S vacancy plus H close to the interface between amorphous HfO$_{2}$ and a MoS$_{2}$ monolayer, at a depth of 1.5 Å in single-layer MoS$_{2}$ from interface 1 by r2SCAN+rVV10 (remark: one site in one model; the passivant doesn't stay bonded at the defect; its depth differs with its charge; not checked against measurements) → binding energy (positive if bound) relative to interstitial H 0.2 Å into the amorphous HfO2 (Fermi level at the VBM of monolayer MoS2) 0.03 eV, binding energy (positive if bound) relative to interstitial H 0.2 Å into the amorphous HfO2 (Fermi level at mid-gap of monolayer MoS2) 0.03 eV